2H-ScCuO2 (space group P6_3/mmc, hexagonal), vanadium substitutional on Cu, 12.5% V; HSE (remark: doubtful); theoretical widest gap near the Fermi level 0.929 eV [measured: undoped ScCuO2 (phase not stated): optical gap = 3.3 eV]
monoclinic ZrTiMo2C4 (space group C2/m, monoclinic); SevenNet-l3i5 (machine-learned potential) (remark: without LO-TO splitting); highest zone-center phonon frequency 720 cm⁻¹
Si5C3 (space group I-42m), Sb substituting for Si (4-fold site), 10% Sb; GGA-PBEsol; theoretical gap between filled and empty levels 0.000 eV
rhombohedral MgSc3Fe8 (space group R3m, rhombohedral); PBEsol+DMFT; largest lasting moment of a d shell in the paramagnet 1.000 μB; largest instantaneous moment of a d shell 2.004 μB
L12 AgCu3 (space group Pm-3m), (111) surface, 4.3 Å film; r²SCAN+rVV10; density of states within about 0.2 eV of the Fermi level 0.281 states/eV per atom
rhombohedral Sc4Cu2GaAl (space group R-3m, rhombohedral), neutral missing Sc atom (VSc) (14-fold site), 32-atom cell; HSE; density of states within about 0.4 eV of the Fermi level 0.461 states/eV per atom
BaSr3Ni2H8 (space group Amm2); HSE; theoretical band gap 0.49 eV
rhombohedral Nb3Ti5C8 (space group R3m, rhombohedral); LDA; density of states within about 0.4 eV of the Fermi level 0.279 states/eV per atom
trigonal HfZrTi4N6 (space group P3m1, trigonal), F substitutional on N (FN) (site 2 of 6), 1 in 24; r²SCAN; lattice constant a 3.085 Å; lattice constant c 15.09 Å; mean distance from the doped site to its 6 nearest neighbours 2.356 Å; change in volume per atom 0.700 %
tetragonal Al2BP2As (100) (space group I-4m2, tetragonal), 7.3 Å film; mBEEF (remark: doubtful: it includes the strain energy of another functional's geometry); surface energy 0.80 J/m²
ZnTiN2 (space group Pna21), (010) surface, 9.7 Å film; LDA; ionization potential 4.78 eV
trigonal Ba3MnSn2O9 (space group P-3m1, trigonal), neutral missing Sn atom (VSn), 30-atom cell; PBEsol+DMFT; largest lasting moment of a d shell in the paramagnet 3.000 μB; largest instantaneous moment of a d shell 3.211 μB
B2 TiCo (space group Pm-3m), Mo substituting for Ti, 1 in 16; r²SCAN; lattice constant a 2.989 Å; mean distance from the doped site to its 8 nearest neighbours 2.613 Å; change in volume per atom 0.065 %
tetragonal Ni4Cu3 (100) (space group I4/mmm, tetragonal), 6.2 Å film; r²SCAN; net magnetic moment 0.39 μB per atom
rhombohedral Na2AgSbBr6 (space group R3, rhombohedral), neutral Na self-interstitial (Na(i)), 30-atom cell; LDA; theoretical widest gap near the Fermi level 1.798 eV; theoretical gap between filled and empty levels 0.000 eV
monoclinic Ag2SiTe3 (010) (space group Cc, monoclinic), 6.6 Å film; HSE; electron affinity 4.62 eV
orthorhombic Cs2CuNbS4 (space group Fddd, orthorhombic); GGA-PBEsol; hole mass (harmonic mean over directions) 1.879 m_e
orthorhombic SrCuCo2F8 (100) (space group Cmmm, orthorhombic), 10.2 Å film; r²SCAN; largest spin moment on one atom 2.732 μB
NbRh2Al, film with its surfaces parallel to the (110) planes, about 8 Å thick, with Cd for the outermost Al; r²SCAN (remark: doubtful); density of states within about 0.2 eV of the Fermi level 0.656 states/eV per atom
cubic FeSeS (001) (space group P2_13, cubic), 13.8 Å film; GGA-PBEsol; surface energy 1.22 J/m²
hexagonal VRu3 (0001) (space group P6_3/mmc, hexagonal), 6.3 Å film; mBEEF; density of states within about 0.2 eV of the Fermi level 1.138 states/eV per atom
monoclinic BiSbGe2O7 (space group C2, monoclinic); r²SCAN; mean electron effective mass 0.47 electron masses
cubic MoFe2Al (110) (space group Fm-3m, cubic), 10.2 Å film; LDA (remark: not the ground state; doubtful); work function 4.98 eV
monoclinic V2MoSe6 (space group C2/m, monoclinic), free-standing 2D crystal, 2 layers; HISS; theoretical band gap 0.00 eV